[r2SCAN] non-crystalline In–Ga–Zn oxide with [In]:[Ga]:[Zn] = 2:3:1, In atom (neighbours O at 2.11, 2.12, 2.14, 2.17 and 2.28 Å; nearest metal Ga at 3.11 Å; 4.2 Å from the defect) at an O vacancy with one H 2.3 Å away (charge 0; as H on metal; the missing O was bonded to 2 In and 1 Ga; the metals nearest to the vacant site are Ga at 1.7 Å, In at 1.8 Å, In at 2.5 Å, Ga at 2.9 Å and Zn at 3.1 Å) (remark: not checked against measurements; a learned potential made the glass; this method's Ga and In couplings were 30 to 70% too small in two measured radicals; the isotropic part lacks core polarization; this form is never the stable one in HSE06): isotropic ¹¹⁵In hyperfine coupling = 70.0 MHz, principal ¹¹⁵In hyperfine value (smallest in size) = 68.0 MHz, principal ¹¹⁵In hyperfine value (middle in size) = 68.3 MHz, principal ¹¹⁵In hyperfine value (largest in size) = 73.7 MHz